Simulation summary

I4/mcm TiSb2(101) on I4/mcm AgAuF4(110) by r2SCAN+rVV10 with HSE06 band edges (remark: this method failed a lab check: a barrier's change between two metals on one substrate) → electron barrier 0.79 eV, hole barrier 1.51 eV
crystalline Ir on amorphous HfSiO4 with 7 O/nm² between them by r2SCAN meta-GGA (remark: a learned potential made the glass; this method failed its lab check) → effective work function 6.713 eV
HoRh(100) on top of Cs(100) by r2SCAN+rVV10 → work of separation 1.18 J/m², shortest distance across 3.07 Å, contact potential 2.09 eV
TaPd2 contact on H-terminated diamond(001) by r2SCAN meta-GGA → interface energy 1.87 J/m²